First-principles data

Compound	System	Theory	Remark	Result
clean germanium (111) surface with a 2×2 array of adatoms	neutral Se atom on Ge's site, slab model with a 1.66 nm² lateral cell	r2SCAN+rVV10	this method missed its lab check; the dopant has lost some of that site's bonds	segregation energy from the sixth atomic layer to an adatom's place (negative if favourable) -1.94 eV; segregation energy from the sixth atomic layer to the second atomic layer (negative if favourable) -1.48 eV
clean AlN(000-1) surface with aluminum adatoms in a (2×2) arrangement	neutral Sc atom on Al's site, slab model with a 1.00 nm² lateral cell	ωB97M-V//r2SCAN+rVV10	r2SCAN+rVV10 missed its lab check	segregation energy from the sixth atomic layer to an adatom's place (negative if favourable) -1.84 eV; segregation energy from the sixth atomic layer to the second atomic layer (negative if favourable) -1.50 eV; segregation energy from the sixth atomic layer to the fourth atomic layer (negative if favourable) -0.01 eV